DFT results

TlCuOsCl6 in #5 by r2SCAN+rVV10 => electron effective mass 6.50 m_0
Cs4K2SbAs in #187 by r2SCAN+rVV10 shifted to the HSE06 gap => n(0) 2.60, high-frequency dielectric constant 6.75, index of refraction at 589 nm 2.12, birefringence Δn at long wavelengths 0.068, optical birefringence at 589 nm 1.593, photon energy at which the direct absorption coefficient reaches 1 μm⁻¹ 1.10 eV
Ta2PtS7 in #12 by r2SCAN+rVV10 => nearest-neighbour S–S distance 2.33 Å, first-neighbor distance r(Pt–S) 2.36 Å, first-neighbor distance r(Ta–S) 2.37 Å
Sc4Sb3 in C2/m by r²SCAN => bare plasma frequency ω_pl 1.90 eV, root-mean-square Fermi velocity 2.39 ×10⁵ m/s, ρλ 36.0 ×10⁻¹⁶ Ω m², lowest plasma frequency ω_p 1.50 eV, highest plasma frequency ω_p in any direction 2.31 eV, ρλ product along the best axis 26.3 ×10⁻¹⁶ Ω m²
Hf2MoAg in #123 by r²SCAN => elastic stiffness constant C11 223 GPa, elastic stiffness constant C12 114 GPa, elastic stiffness constant C13 103 GPa, elastic stiffness constant C33 158 GPa, elastic stiffness constant C44 50.2 GPa, elastic stiffness constant C66 44.0 GPa
K8OBr3Cl3 in #166 by HSE => calculated smallest direct gap 3.08 eV, calculated band-gap energy (incl. SOC) 3.08 eV
HfPoSe4 in P2/m by r2SCAN+rVV10 shifted to the HSE06 gap => index of refraction at 589 nm approximately perpendicular to the bc-plane 3.65, refractive index for 589 nm light polarised parallel to the b-axis 4.99, principal refractive index at 589 nm (axis inclined 4° to c) 5.45
BaSrS2 in #123 by HSE => calculated smallest direct gap 3.22 eV, calculated band-gap energy (incl. SOC) 3.16 eV
Sc2MgZn3 in P4/mmm by r²SCAN => imaginary part of the interband dielectric function at 3 eV 12, imaginary part of the interband dielectric function at 5 eV 6.5
Sr3Si5 in #43 by r²SCAN => imaginary part of the interband dielectric function at 0.5 eV 35, imaginary part of the interband dielectric function at 0.75 eV 30, imaginary part of the interband dielectric function at 1 eV 18, imaginary part of the interband dielectric function at 1.25 eV 12, imaginary part of the interband dielectric function at 1.5 eV 15, imaginary part of the interband dielectric function at 2 eV 12
Cu2CdGeSe2S2 in #5 by r²SCAN => electron effective mass 0.11 m_0
Sr2CdSbP in #36 by r2SCAN+rVV10 shifted to the HSE06 gap => calculated optical absorption onset relative to E_g 0.34 eV, photon energy at which the direct absorption coefficient reaches 10 μm⁻¹ 2.27 eV, direct contribution to the absorption coefficient at 589 nm 9.0 per μm, photovoltaic efficiency limit of a 0.5 μm film from direct optical transitions 23.6 %
luzonite-type InGa3As4 by r2SCAN+rVV10 => main component V_zz of the EFG tensor at In 0.00 ×10²¹ V/m², main component V_zz of the EFG tensor at Ga -1.23 ×10²¹ V/m², gallium electric field gradient (EFG) asymmetry parameter 0.00, absolute value of eQV_zz/h at the gallium nucleus 5.10 MHz, Ga NQR frequency ν_NQR (highest line) 2.55 MHz, main component V_zz of the EFG tensor at As -3.17 ×10²¹ V/m²
Na3TbTm2Te6 in #12 by r2SCAN+rVV10 => electron effective mass 0.45 m_0
Sc5HfIn4 in #123 by r²SCAN => resistivity–mean free path product along the worst axis 218 ×10⁻¹⁶ Ω m²
CaAg3Sb2 in #71 by r²SCAN => n(Ag 4d) per atom summed over filled states 9.9, E_F-referenced center of mass of the occupied Ag 4d partial DOS -5.40 eV, n(Sb 5s) per atom summed over filled states 1.8, E_F-referenced center of mass of the occupied Sb 5s partial DOS -10.03 eV, n(Sb 5p) per atom summed over filled states 4.2, E_F-referenced center of mass of the occupied Sb 5p partial DOS -3.41 eV